{"compound": "CaSc2O4", "space_group": "No. 174", "method": "DFT-HSE06", "computed bandgap energy [eV]": 4.8}
{"compound": "ZrW2O7", "space_group": "P63mc", "method": "r2SCAN+rVV10", "formation energy per atom [eV per atom]": -2.5}
{"compound": "ZrSnS4", "space_group": "No. 10", "method": "r2SCAN+rVV10", "magnetization M [Bohr magnetons per atom]": 0.0}
{"compound": "TbTiVN4", "space_group": "Pnma", "method": "DFT-r2SCAN", "formation energy per atom [eV per atom]": -1.5}
{"compound": "S2N2", "space_group": "P21/c", "method": "HSE06+D3", "computed minimum vertical gap between the valence and conduction bands [eV]": 4.14, "density ρ [g/cm^3]": 2.32, "E_compound − E_competing phases [meV/atom]": 761, "experiment": "density 2.22 g/cm³"}
{"compound": "CoNiPd4Si3", "space_group": "Amm2", "method": "DFT-PBEsol", "remark": "the magnetic order is undecided", "site magnetic moment (max.) [μB]": 0.56, "saturation magnetization [T]": 0.06, "spin polarization ratio at the Fermi energy (absolute value) [%]": 42, "min(E_non-FM) − E_FM [meV per magnetic atom]": 1}
{"compound": "AuGeNbO5", "space_group": "No. 166", "method": "DFT-r2SCAN", "V/N [Å³ per atom]": 13}
{"compound": "Ta3Ni2Ga", "space_group": "No. 12", "method": "DFT-r2SCAN", "remark": "the magnetic order is undecided", "site magnetic moment (max.) [μB]": 0.41, "saturation magnetization [T]": 0.00, "spin polarization ratio at the Fermi energy (absolute value) [%]": 0.00, "min(E_non-FM) − E_FM [meV per magnetic atom]": 0.0}